First-principles data

Formula & Space group & Case & Method & Remark & Result \\
\hline
W4C3 & R-3m & neutral W interstitial, 28-atom cell & rev-vdW-DF2 & - & density of electronic states g(E) within roughly 0.4 eV on either side of the Fermi level 0.443 states/eV per atom \\
Ba2Pt3AuGa4 & P-4m2 & Pd substituting for Pt (4-fold site), 1 in 12 & DFT (r2SCAN) & - & density of electronic states g(E) within roughly 0.4 eV on either side of the Fermi level 0.516 states/eV per atom \\
Rb2WClBr5 & I4mm & I substituting for Br (site 1 of 2), 1 in 20 & r2SCAN-L & - & density of electronic states g(E) within roughly 0.4 eV on either side of the Fermi level 0.836 states/eV per atom \\
trilayer nickelate La-438 & - & S-on-Ni substitution (site 2 of 2), substitution level 1/6 & DFT (r2SCAN) & doubtful: this method may have relaxed the cell to another structure than the given one & density of electronic states g(E) within roughly 0.4 eV on either side of the Fermi level 0.119 states/eV per atom; spin polarisation near the Fermi level -20.12 %; total magnetic moment per cell 4.002 μB; maximum atom-resolved spin moment 0.894 μB \\